First-principles data

## isolated Mn adatom at a close-packed step edge of Cu(100)
RPBE results
total-energy difference, adatom at the base of the step minus adatom on the terrace: -0.430 eV

## isolated Ir adatom at an Si-alloyed B-type step edge on Ir(111) (Si in alternate edge sites)
DFT-PBEsol results
remark: the adatom is metastable, as it's lower once it enters or rearranges the surface; the added element's arrangement is assumed
total-energy difference, adatom at the base of the step minus adatom on the terrace: -1.394 eV